amorphous In-Ga mixed oxide with a molar In-to-Ga ratio of 1:5, O atom (neighbours Ga at 1.85 Å (which has 4 O), Ga at 1.90 Å (4 O), Ga at 1.92 Å (5 O); 3.09 Å from the defect) at an O vacancy holding one H (charge -1; as H on metal; the missing O was bonded to 3 Ga; nearest metals Ga at 1.8 Å, Ga at 1.8 Å, Ga at 2.6 Å, Ga at 3.4 Å and Ga at 3.5 Å) by HSE06 on r2SCAN geometries (remark: such values missed their lab check; a learned potential made the glass; metals trap two of the electrons, and in HSE06 such forms are almost never as stable as charge +1; includes a lasting rearrangement of the glass) -> ¹⁷O quadrupole coupling constant (C_Q) -4.11 MHz, electric-field-gradient (EFG) asymmetry η 0.77
aqueous conversion of [Ti(C6H6O7)(OH)(H2O)2] (distorted octahedral, doublet, ligand bound by 1 alcohol OH and 2 carboxyl O, protonated at carboxyl O and coordinated alcohol O) to [Ti(C6H5O7)(H2O)4] (pentagonal bipyramidal, doublet, ligand bound by 1 alcohol O and 2 carboxyl O, protonated at carboxyl O), balanced by liquid water; ligand, in any protonation state: citrate by r2SCAN-D4/SMD//B3LYP-D4 with no outer waters (remark: not checked against measurements) -> standard Gibbs free energy change at 25 °C 14.8 kJ/mol
dissociation of adsorbed Ru(acac)3 into Ru(CH$_{3}$C(O)CHC(CH$_{2}$)O)(acac)2* and H* over Ru(10-15) at a precoverage of 8.9 H atoms per nm², 1.69 nm² cell, acac: acetylacetonate by RPBE//rev-vdW-DF2 -> energy of the activated complex relative to the reactant in the gas phase 1.18 eV, change in apparent activation energy relative to the clean surface, both measured from the gas phase 1.90 eV
wurtzite AlN, vanadium substituting for aluminum, charge +1, spin 1/2, about Cs symmetry, nucleus: Al with 4 N at 1.88 to 1.92 Å, 3.12 Å from the atom with the most spin by DD-PBE0 on HSE06 geometries (remark: sensitive to the k-mesh; rough, as it's sensitive to the k-mesh; the isotropic part lacks core polarization) -> ²⁷Al isotropic hyperfine coupling constant 0.38 MHz, axial part b of the aluminum-27 hyperfine interaction (A∥ = A$_{iso}$ + 2b) 0.48 MHz
interstitial H in amorphous In-Sn oxide (In:Sn = 1:1), charge -1, as a hydroxyl whose O is bonded to Sn at 2.07 Å, Sn at 2.10 Å, with the next O 1.59 Å from H by r²SCAN (remark: a learned potential made the glass; this method's wavenumbers just missed their lab check) -> harmonic O–H bond-stretching wavenumber 2799 1/cm, R_O-H 1.012 Å, net Bader charge of H 0.65 e
reaction Ti(cyclo[CCHCHCHCH])Cl3* → TiCl3* + cyclo[CCHCHCHCH]* on Si/Ti-terminated C54-TiSi2(131) (axes a < b < c) by rev-vdW-DF2 (remark: this method missed its lab check; an adsorbate's ring lies on the surface, and has nearly left its metal; close to its periodic image, so may depend on the cell's size; the saddle has no imaginary mode on a rigid slab; the barrier may be too low, as DFT didn't follow the whole path; the saddle is mainly another motion than the bond's breaking) -> E$_{TS}$ − E$_{IS}$, with the adsorbed reactant as initial state 1.08 eV
clean (100)-oriented MgO surface, C atom (bonded to 3 H and N; one of 4 alike) of intact adsorbed Zr(NEtMe)4, coverage 0.71 per nm² by PBEsol ΔSCF on r2SCAN+rVV10 geometries (remark: not checked against measurements) -> C 1s chemical shift relative to C bonded to 3 H and N in gaseous tetrakis(ethylmethylamido)zirconium, averaged over 4 such atoms -0.84 eV
amorphous In-Ga-Zn oxide (In:Ga:Zn = 4:2:3), In atom (neighbours O at 2.17, 2.17, 2.17, 2.21, 2.22 and 2.35 Å; nearest metal Zn at 2.94 Å; 4.78 Å from the defect) at an O vacancy holding one H (charge 0; as H on metal; the missing O was bonded to 1 In, 1 Ga and 2 Zn; nearest metals Zn at 1.8 Å, Ga at 1.9 Å, Zn at 2.1 Å, In at 2.6 Å and Zn at 3.3 Å) by r²SCAN (remark: a learned potential made the glass; it may ionize in a larger cell; this form is never the stable one in HSE06) -> N$_{s}$↑ − N$_{s}$↓ in the atom's PAW sphere 0.008 electrons, on-site p spin magnetisation within the PAW radius 0.001 electrons, n$_{d}$↑ − n$_{d}$↓ in the atom's PAW sphere 0.000 electrons
a-In–Ga–Zn–O with cation ratio In:Ga:Zn = 5:1:3, random atom, defect-free by HSE06 ΔSCF on r2SCAN geometries (remark: not checked against measurements; a learned potential made the glass) -> mean core-level binding-energy shift ΔE$_{B}$ of O 1s (8 sites bonded to 3 In and 1 Zn, zero at the O average of the defect-free film) -0.11 eV, average O 1s binding energy shift of the 3 O atoms coordinated by 1 In, 1 Ga and 2 Zn, with respect to the O average in the defect-free film 0.23 eV, mean core-level binding-energy shift ΔE$_{B}$ of O 1s (3 sites bonded to 1 In and 3 Zn, zero at the O average of the defect-free film) -0.06 eV, ΔE$_{B}$(Zn 2p) relative to the Zn average in the defect-free film (mean of 12 sites) -0.06 eV, lowest of 12 site-resolved zinc 2p binding-energy shifts, with the zinc mean in the defect-free film taken as zero -0.42 eV
α-cristobalite SiO2(101) with 4.9 single silanols per nm², band of the Hf-O stretch of OH bonded to Hf (mixed with the bend of OH bonded to Hf; the 2nd highest in wavenumber of 3 such; one mode per cell) at the reacting site before the step Hf-O-H* + SiH(NMe2)3 → Hf-O-SiH(NMe2)2* + HNMe2 (earlier: HfCl4 binds at O-H and loses Cl as HCl, then H2O replaces the grafted group's Cl with OH, releasing HCl (three times)), 1.6 nm² cell by rev-vdW-DF2 (remark: such values missed their lab check in r2SCAN+rVV10; less sure, as it couples to atoms that were held) -> harmonic vibrational frequency 609 1/cm
otherwise clean Si0.25Ge0.75(001)-2×1, band of the Si-H stretch of SiH bonded to two Ge and Si (2 modes per cell) at the reacting site before the step H* + H* → H2(g) (at the two atoms of one dimer (Si-H and Si-H)), 2.5 nm² cell by rev-vdW-DF2 (remark: not checked against measurements) -> I$_{IR}$ per cell (E ⊥ surface) 32 km/mol
hydroxylated monoclinic HfO2(-111), with 2.3 terminal OH and 2.3 bridging OH per nm², band of the antisymmetric Si-Cl stretch of Cl bonded to Si (2 modes per cell) at the reacting site after the step O-H* + Si2Cl6 → O-Si(SiCl3)Cl2* + HCl (SiCl3 = trichlorosilyl), 1.3 nm² cell by r2SCAN+rVV10 (remark: the product may have lower forms) -> bond length averaged over the stretching bonds 2.051 Å, longitudinal Cartesian force constant between the bonded atoms 14.5 eV/Å²